LDA predicts that a 2D sheet of HfBr2 has a mean electron mass of 0.32 m_e.